{"formula": "rhombohedral Ti₇Sn₄", "sg": "R-3m", "xc": "PET-OMAD-S (machine-learned potential)", "V/N [Å³/atom]": 18.4}
{"formula": "ScNb2Rh9", "sg": "P4/mmm", "xc": "GGA-PBEsol", "K_0 [GPa]": 253}
{"formula": "AgSeO3", "sg": "P21/m", "case": "sheet, 2 layers", "xc": "r²SCAN+rVV10", "energy of cleavage [J/m²]": 0.64}
{"formula": "tetragonal Y₂PdCu₃Ga₄", "sg": "P-4m2", "case": "neutral Y vacancy, 30-atom simulation cell, with respect to the elemental phases", "xc": "r²SCAN", "E_form [eV]": 4.11}
{"formula": "tetragonal Ni₂B", "sg": "I4/mcm", "case": "Cd at the Ni position, 1 out of 16", "xc": "GGA-PBEsol", "substitution energy E_sub [eV]": 2.28}
{"formula": "L12 MgPt₃ (111)", "case": "film 6.8 angstroms in thickness", "xc": "GGA-PBEsol", "surface energy γ [J/m²]": 1.79}
{"formula": "orthorhombic Fr₂Se₃", "sg": "Cmc2₁", "xc": "HSE", "a [Å]": 8.250, "lattice parameter b [Å]": 11.84, "lattice parameter c [Å]": 8.655, "volumetric mass density [g/cm3]": 5.368, "mean NN distance [Å]": 2.888, "minimum interatomic distance [Å]": 2.364}
{"formula": "cubic VMnCoSi", "sg": "F-43m", "xc": "vdW-DF", "net spin moment [Bohr magnetons per atom]": 0.24}
{"formula": "Hf2Zr2Co2In5", "sg": "P2/m", "case": "neutral In-on-Hf antisite, 33-atom cell, from the pure elements", "xc": "HSE", "remark": "doubtful: it includes the strain energy of another functional's geometry", "E_form [eV]": 1.45}
{"formula": "GaAlP2", "sg": "P2/m", "case": "(001) surface, 19.4 Å film", "xc": "HISS", "electron affinity (EA) [eV]": 3.76}
{"formula": "cubic PdIn", "sg": "Pm-3m", "case": "Lu at the In position, 1 out of 16", "xc": "r²SCAN", "a [Å]": 3.276, "mean dopant–neighbour distance over the 8 closest atoms [Å]": 2.867, "per-atom volume change ΔV/V_0 [%]": 0.783}
{"formula": "hexagonal CaAu₂In", "sg": "P6₃/mmc", "xc": "r²SCAN+SOC", "average DOS within approximately ±0.4 eV of the Fermi level [states/eV per atom]": 0.361}
{"formula": "ZrCuGa", "sg": "Pnma", "case": "Fe substituting for Cu, 1 in 8", "xc": "r²SCAN", "average DOS within approximately ±0.4 eV of the Fermi level [states/eV per atom]": 0.602}
{"formula": "monoclinic Cu₂HgIn₂S₅ (010)", "sg": "Cm", "case": "film 5.9 angstroms in thickness", "xc": "MACE-MPA-0 (machine-learned potential)", "surface energy γ [J/m²]": 0.41}
{"formula": "cubic TaSi", "sg": "P2₁3", "xc": "BEEF-vdW", "average DOS within approximately ±0.2 eV of the Fermi level [states/eV per atom]": 0.325}
{"formula": "monoclinic La₈RuIrPt₂", "sg": "P2/m", "xc": "r²SCAN+SOC", "average DOS within approximately ±0.4 eV of the Fermi level [states/eV per atom]": 0.915}
{"formula": "orthorhombic TaMo₃Se₈", "sg": "Pmm2", "xc": "rev-vdW-DF2", "V/N [Å³/atom]": 20.8}
{"formula": "ScTiO", "sg": "P4/nmm", "xc": "HSE", "average DOS within approximately ±0.2 eV of the Fermi level [states/eV per atom]": 0.528}
{"formula": "La3BiSe2", "sg": "P-3m1", "xc": "OFR2", "average DOS within approximately ±0.4 eV of the Fermi level [states/eV per atom]": 0.533}
{"formula": "tetragonal Ca₂BiAs (110)", "sg": "P4/mmm", "case": "film 10.0 angstroms in thickness", "xc": "r²SCAN", "surface energy γ [J/m²]": 0.57}
{"formula": "monoclinic RaCuB₂O₅", "sg": "C2", "xc": "PBE0", "remark": "doubtful", "calculated maximum gap around the Fermi energy [eV]": 4.650}
{"formula": "triclinic BaAs₂Te₂Se₆ (110)", "sg": "P-1", "case": "film 8.6 angstroms in thickness", "xc": "HSEsol", "calculated band-gap energy [eV]": 1.72}
{"formula": "orthorhombic Ti₅In₃", "sg": "Cmmm", "case": "Sn at the In position (next to 4 In and 8 Ti), 1 out of 12", "xc": "PET-OMat-S (machine-learned potential)", "substitution energy E_sub [eV]": -0.30}
{"formula": "MgRh2PdB", "sg": "P4/mmm", "case": "neutral B vacancy, 30-atom cell", "xc": "HSE03", "average DOS within approximately ±0.4 eV of the Fermi level [states/eV per atom]": 0.726}